DFT results

Task: estimate the rev-vdW-DF2 on r2SCAN+rVV10 geometries result for the reaction Si-O + H2O → Si-OH + H-O of one molecule with one Si-O bond in amorphous phase of Zn$_{2}$SiO$_{4}$ (arithmetic mean across 3 typical bonds) (remark: barely checked against measurements; a learned potential made the glass; probably about 0.2 eV too low, to judge by coupled cluster on molecules; the search is unsure in glasses with a metal; at some sites the attacked bond doesn't fully break; includes the molecule's move from another atom, where it may react more easily).
Answer: activation barrier (from the molecule's lowest state beside the bond) 1.30 eV

Q: What does ωB97M-V//ωB97X-D3(BJ) give for the vapor-phase elimination of atomic Cl from CClBr$_{2}$I to give CBr$_{2}$I (remark: not checked against measurements)?
A: The bond dissociation energy at 0 K is 2.92 eV.

Q: What does r2SCAN-D4//ωB97X-D3(BJ) give for the gas-phase dissociative electron attachment e⁻ + As(tBu) → As⁻ + tBu (remark: not checked against measurements)?
A: The thermochemical threshold energy at 0 K is 1.09 eV.

Task: estimate the r2SCAN+rVV10 result for Y/Nb co-substituted Pca2₁ HfO$_{2}$ (Y on 6.25% of cation sites, Nb on 6.25% of cation sites) (Hf$_{28}$Y$_{2}$Nb$_{2}$O$_{64}$ SQS (one configuration), (001) film, in-plane strain +2% biaxial, single domain, long axis labelled 1, polarization axis labelled 3 with its sense taken from the fluorite parent) (remark: not checked against measurements).
Answer: elastic constant C11 241 GPa, elastic constant C22 371 GPa, elastic constant C33 357 GPa, elastic constant C23 107 GPa, elastic constant C13 64 GPa and elastic constant C12 70 GPa